Calculated properties

monoclinic Cu$_{5}$Ni$_{2}$Al in C2/m, monoclinic by AM05 -> density of states within about 0.2 eV of the Fermi level 0.405 states/eV per atom
tetragonal Cu$_{2}$Ni$_{5}$Ti in I4/mmm, tetragonal, -1.6% biaxial strain in the (001) plane by GAM -> energy relative to the unstrained cell 3.068 meV/atom, mean in-plane stress, positive in tension -2.254 GPa
tetragonal Al$_{4}$Ti$_{3}$ in I4/mmm, tetragonal by BEEF-vdW -> computed band gap 0.00 eV
monoclinic ScO$_{2}$ (scandium dioxide) in C2/m, monoclinic by DFT-LDA -> volume 10.1 Å³/atom
rhombohedral PrRbSe$_{2}$ in R$\bar{3}$m, rhombohedral by MS1 (remark: doubtful: the run may have ended in a false, metastable or unconverged electronic or spin state) -> density of states within about 0.2 eV of the Fermi level 0.751 states/eV per atom, mean Fermi velocity 0.420 10⁵ m/s, largest spin moment on one atom 1.927 μB
tetragonal CaRb$_{2}$F$_{2}$I$_{2}$ in I4/mmm, tetragonal by DD-r2SCANH -> computed smallest direct gap 6.775 eV
Zr3TiC2Sn2 in P3m1 by r²SCAN -> volume 17.3 Å³/atom
monoclinic Al$_{4}$AgCo$_{2}$Ir in C2, monoclinic by GGA-PBEsol -> energy of formation -0.49 eV/atom
orthorhombic GaPt$_{2}$Ca$_{2}$ in Immm, orthorhombic by HISS+SOC -> density of states within about 0.2 eV of the Fermi level 0.295 states/eV per atom
monoclinic NbMnSe$_{3}$ in P2$_{1}$/m, monoclinic by rVV10 -> density of states within about 0.2 eV of the Fermi level 0.515 states/eV per atom, largest spin moment on one atom 3.189 μB
tetragonal SnLa$_{2}$BaO$_{6}$ in P4/mmm, tetragonal by DFT-LDA (remark: doubtful: it includes the strain energy of another functional's geometry) -> energy of formation -2.22 eV/atom
trigonal InSeCl (indium selenide chloride) in P3m1, trigonal by DFT-LDA (remark: doubtful: it relaxed to a cell whose proportions differ from the given one's by over 8%) -> computed band gap 1.44 eV
RbAsI4O12 in C2 by r²SCAN (remark: doubtful) -> mean electron mass 1.57 m_e
monoclinic C$_{10}$H$_{10}$Cl$_{6}$IN$_{2}$P in C2/m, monoclinic by r2SCAN+D4 -> volume 14.8 Å³/atom
orthorhombic GaCu$_{2}$BSe$_{4}$ in Ama2, orthorhombic, on the lattice of Cu2InBSe4 by DFT-LDA -> computed band gap 0.00 eV
Cr2PtCu in P4/mmm by PET-OMat-S (machine-learned potential) -> shear modulus (Hill average) 98.18 GPa, Young's modulus (Hill average) 258.9 GPa, Poisson's ratio (Hill average) 0.319, longitudinal speed of sound in a polycrystal 5.567 km/s, transverse speed of sound in a polycrystal 2.873 km/s, elastic Debye temperature 410.9 K
monoclinic Hf$_{2}$In$_{2}$O$_{7}$ in C2/m, monoclinic by r²SCAN -> onset of strong absorption (10 per μm) 4.947 eV, reflectance at 589 nm 10.32 %, refractive index at 589 nm 1.947, extinction coefficient at 589 nm 0.000, refractive index at 193 nm 2.227, extinction coefficient at 193 nm 0.604
CdCrRh2 in P4/mmm by r²SCAN (remark: doubtful: a missing or small moment may come from starting with too little spin, or none) -> volume 14.4 Å³/atom
cubic ZrTlAg$_{3}$S$_{4}$ in P$\bar{4}$3m, cubic, +1% biaxial strain in the (001) plane, other dimensions held by GGA-PBEsol -> hole mass (harmonic mean over directions) 0.761 m_e, energy relative to the unstrained cell 1.414 meV/atom, mean in-plane stress, positive in tension 0.915 GPa
monoclinic Bi$_{8}$Ga$_{3}$In$_{5}$ in C2/m, monoclinic by r2SCAN+SOC -> density of states within about 0.4 eV of the Fermi level 0.512 states/eV per atom
hexagonal Ni$_{7}$Ge in P$\bar{6}$m2, hexagonal by SevenNet-l3i5 (machine-learned potential) -> elastic constant C44 56.94 GPa, Poisson's ratio (Hill average) 0.349, longitudinal speed of sound in a polycrystal 5.612 km/s, transverse speed of sound in a polycrystal 2.703 km/s, elastic Debye temperature 405.3 K
monoclinic In$_{2}$Sc$_{2}$Sb$_{3}$F$_{3}$ in C2, monoclinic by PET-MAD-S 1.6+D3(BJ) (machine-learned potential) -> bulk modulus 41 GPa
wurtzite MgS in P63mc by MS1 -> energy of formation -1.58 eV/atom; vs experiment: MgS (Fm-3m): formation enthalpy = -333 kJ/mol
C8H8BrNO2 in P21, +4.5% shear strain between [100] and [010] by DD-r2SCANH -> computed smallest direct gap 5.099 eV